{"formula": "elementary step Al(CH3)2Cl2* → Al(CH3)2Cl* + Cl* at the Al/Co-terminated (110) surface of CoAl", "xc": "optB88-vdW//rev-vdW-DF2", "remark": "the same calculation in rev-vdW-DF2 missed its lab check; a bond is so stretched that an adsorbate may be little more than its pieces; a pose with a barely broken bond is lower", "forward activation barrier from the adsorbed reactant [eV]": 0.21}
{"formula": "monoclinic HfO2(010) sandwiched between TiN(001) electrodes with an excess of 3.7 O atoms/nm²", "case": "Hf atom (bonded to 7 O at 2.16 to 2.30 Å and 1 C at 2.25 Å; bonded to the added C; 3.1 Å into the monoclinic HfO2(010) from the electrode's outer plane) at C on O's site (2.2 Å into the monoclinic HfO2(010) from the electrode's outer plane) in a stack", "xc": "r2SCAN ΔSCF", "remark": "atoms' shifts narrowly missed their lab check; one small model of the interface; the oxide's binding energies are probably too high", "Hf 4f binding energy relative to gas-phase HfF4 (solid referenced to the Fermi level, gas to the vacuum level) [eV]": -8.60}
{"formula": "a-In–Ga–Zn–O with cation ratio In:Ga:Zn = 4:1:1", "case": "O atom (bonded to 3 In; to 3 In and 1 Ga without the defect; 2.87 Å from the defect) at an O vacancy holding one H (charge -1; as H on metal; the missing O was bonded to 1 In and 2 Ga; nearest metals Zn at 1.7 Å, In at 1.8 Å, In at 2.3 Å, In at 2.4 Å and Ga at 3.5 Å)", "xc": "HSE06 on r2SCAN geometries", "remark": "such values missed their lab check; a learned potential made the glass; metals trap two of the electrons, and in HSE06 such forms are almost never as stable as charge +1; the sign means little, as η is near 1", "NQCC C_Q for ¹⁷O [MHz]": 3.35}
{"formula": "H-passivated Si(111) (one H per top-layer Si)", "case": "recoil ejection of SiH from the surface, single trajectory, recoil energy 8.74 eV, whole SiH group kicked along the outward surface normal, 3 Si–Si bonds to the surface, group's Si atom 1.50 Å below the topmost atom, 1.15 nm² cell, 0 K", "xc": "r2SCAN molecular dynamics", "E_kin,⊥(SiH) at t = 7.2 fs [eV]": 7.71, "E_kin,⊥(SiH) at t = 15.06 fs [eV]": 5.32, "E_kin,⊥(SiH) at t = 25.26 fs [eV]": 2.69, "E_kin,⊥(SiH) at t = 37.77 fs [eV]": 1.47, "E_kin,⊥(SiH) at t = 56.36 fs [eV]": 0.86, "E_kin,⊥(SiH) at t = 79.9 fs [eV]": 0.48}
{"formula": "Pb-doped polar orthorhombic ZrO2 (Pca2₁) with Pb on 6.25% of cation sites and charge-compensating vacancies on 3.12% of O sites", "case": "0 GPa, one Zr30Pb2O62 quasirandom supercell, lowest of the unconstrained ferroelectric switching paths found, 32 formula units", "xc": "HSE06 on r2SCAN+rVV10 geometries", "theoretical band-gap energy (at the transition state) [eV]": 4.0}
{"formula": "isolated neutral Zr–Zr diatomic system", "case": "spin treatment: unrestricted, state: lowest found", "xc": "scalar-relativistic r2SCAN", "net number of unpaired electrons at 0.4 Å": 2, "net number of unpaired electrons at 0.45 Å": 0.00, "net number of unpaired electrons at 0.5 Å": 0.00, "net number of unpaired electrons at 0.6 Å": 0.00, "net number of unpaired electrons at 0.7 Å": 0.00, "net number of unpaired electrons at 0.8 Å": 0.00}
{"formula": "one In atom on a free-standing trigonal-prismatic (1H) MoS2 monolayer missing one S atom from its upper face", "case": "adsorption from the upper side, 80 sheet atoms per supercell", "xc": "HSE06+rVV10 on r2SCAN+rVV10 geometries", "HOMO energy relative to the vacuum level on the atom's side [eV]": -5.65, "E_LUMO − E_vac (atom side) [eV]": -4.52}
{"formula": "β-Si3N4", "sg": "P6_3/m", "case": "Ge_N, 3-fold Si-coordinated N site, mean distance 1.74 Å, total magnetic moment 0 μB for q = +3 and 1 μB for q = +2, metastable configuration for q = +2", "xc": "r2SCAN + one-dimensional multiphonon theory with HSE06 coupling", "remark": "it has rearranged away from the named sites; one charge is never the lowest (negative U); the repulsion is overstated; such values missed their lab check badly, and real capture can be far faster", "direct non-radiative multiphonon capture cross-section for holes at 300 K, defect initially in charge state +2 [cm²]": 1.3e-23}
{"formula": "tetragonal MoSi2(110) surface (Mo/Si-terminated) containing one Ru-on-Si point defect at a depth of 2.3 Å", "xc": "r2SCAN+rVV10 on rescaled rev-vdW-DF2 geometries", "remark": "the same calculation in rev-vdW-DF2 missed its lab check on pure metals", "substitution energy of Ru for Si relative to bulk Ru and bulk Si [eV]": 2.64, "impurity segregation energy, E(this site) − E(same site type 4.5 Å deep) [eV]": -0.82}
{"formula": "wurtzite ZnO", "sg": "P63mc", "case": "Si on Zn's site, charge +2, C3v symmetry, local vibrational mode: the 2nd highest of 3, mainly a stretch of O-Si", "xc": "PBEsol at r2SCAN's lattice", "remark": "its lab check passed, but had no case like this", "harmonic vibrational frequency [1/cm]": 796}
{"formula": "the aqueous cleavage of the Si-O bond of Si(OSi(OH)3)F2-OSi(OH)3 (a cluster model of SiO2) by F⁻", "case": "3 further explicit waters, etchant at 1 mol/L, associative path", "xc": "PBE0-D3(BJ)/SMD//B3LYP-D4", "remark": "this method missed its lab check", "activation free energy at 25 °C (largest rise from the reactants or any earlier minimum) [kJ mol⁻¹]": 54.6, "base-10 logarithm of the per-bond Eyring rate in s⁻¹ at 25 °C and an etchant concentration of 1 mol L⁻¹": 3.2}
{"formula": "Lu2Mo2C3", "sg": "C2/m", "case": "r2SCAN structure, axes b < c < a", "xc": "r2SCAN + Boltzmann transport with a constant relaxation time", "remark": "this method missed its lab check on Hall coefficients for a constant mean free path; the mean Hall coefficient's sign depends on the scattering that is assumed; so anisotropic that a polycrystal's value can lie far from the mean", "direction-averaged ordinary low-field Hall coefficient RH at 295 K (negative for electrons) [×10⁻¹⁰ m³/C]": -4.98}
{"formula": "CH3CH2CH2CH3 adspecies on the Si termination of Mo3Si(110)", "xc": "rev-vdW-DF2", "longest C–C bond in the adsorbed species [Å]": 1.53}
{"formula": "CH2CHNH2(ads) on the mixed Ni–Si termination of NiSi(010) (unit cell edges b < a < c)", "xc": "detailed balance with unit sticking on r2SCAN+rVV10//rev-vdW-DF2", "remark": "the same calculation in rev-vdW-DF2 missed its lab check on binding energies", "common logarithm of the desorption rate coefficient k_des in s⁻¹ at 200 °C": -10.1, "common logarithm of the desorption rate coefficient k_des in s⁻¹ at 300 °C": -5.0, "common logarithm of the desorption rate coefficient k_des in s⁻¹ at 400 °C": -1.5}
{"formula": "pristine W(110)", "case": "C atom (in C2H5; bonded to 3 H and C, and to W of the surface) of reacted ZnEt2 (split into C2H5Zn (on W) and C2H5 (on W)), 0.88 nm⁻² coverage", "xc": "PBEsol ΔSCF on r2SCAN+rVV10 geometries", "remark": "not checked against measurements; other products may be lower", "C 1s core-electron binding energy shift (ΔCEBE) from C bonded to 3 H and C in an isolated ZnEt2 molecule, with the adsorbate-free slab's work function added [eV]": -0.52}
{"formula": "Si-Si scission by HF2⁻(aq) (Si model cluster: Si(SiH3)2(OH)-SiH3)", "case": "1 further explicit water, etchant at 1 mol/L, associative path", "xc": "ωB97M-V/C-PCM//B3LYP-D4", "remark": "this method missed its lab check; no saddle was found, so a constrained structure stands in for it; with so few waters the separated reactants lie too high, so the etchant seems too reactive", "Gibbs free energy ΔG at 25 °C of the second transition state, in which the Si–Si bond breaks, referenced to infinitely separated reactants [kJ mol⁻¹]": 69.4}